Calculated properties

At the r2SCAN+rVV10 level, the reaction GaCl3(g) → GaCl2* + Cl* (dissociative adsorption) at two bonded surface atoms (bare Ge and bare Ge) on otherwise H-covered Ge(110) (1.36 nm² cell) shows a new Ga-Ge bond length in the product of 2.41 Å and a new Cl-Ge bond length in the product of 2.20 Å.

At the r2SCAN+rVV10 level, the reaction GaCl3(g) + H* → GaCl2* + HCl(g) (exchange with a surface group; the two bonds swap partners) at a surface Ge atom next to Ge on hydrogen-covered silicon (001) 2×1 surface (2.36 nm² cell) shows a new Ga-Ge bond length in the product of 2.39 Å.